AlAsIn2P2 (P1) was studied in HSE06, where its volume per atom equals 24.6 Å^3/atom.